Calculated properties

LiAuH₂ (R3̄m), +3% uniaxial strain along [0001], other dimensions held by B1WC → calculated band gap 1.13 eV
BaPdGe₃ (I4mm), at 1 GPa by r2SCAN-L → density of states within about 0.2 eV of the Fermi level 0.409 states/eV per atom
Sr₂Sc₂O₅ (C2/m), at 2.5 GPa by SevenNet-0 (machine-learned potential) → volume 14.1 Å³ per atom
LaOI (P4/nmm) by BEEF-vdW → energy of formation -2.97 eV per atom